DFT-HSE06 predicts that a CrWN₂(11-20) slab in R3m, No. 160 (film thickness 4.3 Å) (remark: not the ground state) has a work function of 4.2 eV.
r²SCAN+rVV10 predicts that Pb_Al in Zn₂AlNO₂ in Cmc2₁, No. 36 (1/6 substitution) (remark: doubtful: it includes the strain energy of another functional's geometry) has a substitution energy of 6.6 eV.
As measured, bulk TiO2 (anatase, I41/amd) has a smallest direct gap of 3.5 eV. DFT-HSE06 gives a ramsdellite-type titanium dioxide(100) slab (film thickness 9.4 Å) a theoretical smallest direct gap of 4.523 eV.
DFT-PBEsol predicts that Pb_In in Pt₃In in C2/m, No. 12 (1/8 substitution) has a substitution energy of 1.4 eV.
MACE-MPA-0 (machine-learned potential) predicts that Cu substituting for Pt (8-fold site) in LaPt4Ga6 in P-6m2 (1 in 12) has a substitution energy of 1.3 eV.
DFT (LDA) predicts that an Y₂NiSi₂(001) slab in C2/m, No. 12 (film thickness 8.8 Å) has a density of states within about 0.2 eV of the Fermi level of 0.542 states/eV per atom.
DFT-PBEsol gives a SrAgBi(11-20) slab in R-3m, No. 166 (film thickness 5.0 Å) a surface energy of 0.6 J/m2.
DFT-HSE06 predicts that Nb_Ti (site 1 of 5) in TiAl (titanium aluminide) in P3m1, No. 156 (1/20 substitution) has a substitution energy of 0.3 eV.
SG4 gives Cd_Ag (4-fold site) in Ba₂Ag₃GaSn₄ in P-4m2, No. 115 (1/12 substitution) (remark: doubtful: it includes the strain energy of another functional's geometry) a substitution energy of -0.1 eV.
DFT (LDA) gives Fe substituting for Si (site 2 of 3) in HP2-SiS2 in P21/c (1 in 12) a net spin moment of the cell of 2 μB and a largest spin moment on one atom of 1.469 μB.
DFT-PBEsol gives In₅SnSe₆ in Cm, No. 8 (intermediate defect pair) (remark: doubtful) an interaction energy of the pair (negative for attraction) of -0.108 eV.
DFT-HSE06 predicts that the (100) surface of LiCaAs in P4/nmm (10.5 Å film) (remark: doubtful: the cell, or its vacuum, may be too small for this result) has an ionization energy of 3.2 eV.
TM gives Mo_Ta in K₂TaRuO₆ in Fm-3m, No. 225 (1/4 substitution) (remark: not the ground state; doubtful: it includes the strain energy of another functional's geometry) a substitution energy of 2.5 eV.
PBEsol+DMFT gives Cr4FeIr4 in Imm2 a theoretical band gap of 0.0 eV.
MACE-MPA-0 (machine-learned potential) predicts that La₃CeCu₂O₈ in Amm2, No. 38 has a shear modulus (Hill average) of 54.66 GPa, a Young's modulus (Hill average) of 144.7 GPa, a highest zone-centre vibration of the computed cell of 519.3 cm⁻¹, an energy of mixing from La2CuO4 and Ce2CuO4 in the I4/mmm structure of -55.22 meV/atom, a Poisson's ratio (Hill average) of 0.324 and a longitudinal speed of sound in a polycrystal of 5.561 km/s.
DFT (LDA) predicts that V_Cl⁰ in RbMgBiCl₆ in P312, No. 149 (27-atom supercell) has a net spin moment of the cell of 1 μB and a largest spin moment on one atom of 0.710 μB.
DFT-PBEsol predicts that a (100)-oriented surface of AcOCl (actinium oxychloride) in P4/nmm, No. 129 (film thickness 4.2 Å) has an ionization energy of 6.5 eV.
r²SCAN+rVV10 gives an isolated sheet of Bi₂Sb₂S₃Te₃ an electron affinity of 4.9 eV.
DFT-r2SCAN predicts that Y2GaSi2 in Immm has a lattice constant a of 4.039 Å, a lattice constant b of 5.871 Å, a lattice constant c of 8.626 Å, a density of 4.932 g/cm³, a mean distance to the nearest neighbour of 2.688 Å and a shortest distance between two atoms of 2.394 Å.
DFT-PBEsol predicts that LaAu₂Zn₂ in I4/mmm, No. 139 has a lowest optical phonon at the zone centre (negative if imaginary) of 56.23 cm⁻¹.
DFT-r2SCAN gives V_O⁰ (site 2 of 8) in Mg₇ZnO₈ in Cm, No. 8 (32-atom host supercell, chemical potentials taken from the elemental phases) a formation energy of 5.9 eV.
DFT-HSE06 predicts that the (110) surface of La5PSe4 in I4/mmm (9.0 Å film) (remark: doubtful: it includes the strain energy of another functional's geometry) has a surface energy of 0.5 J/m2.
DFT-PBEsol gives ScGa₂AlN₄ in Pm, No. 6 a theoretical band gap of 2.8 eV.
DFT-HSE06 gives Bᵢ⁰ in HfTiN₂ in R3m, No. 160 (28-atom supercell) a density of states within about 0.4 eV of the Fermi level of 0.282 states/eV per atom.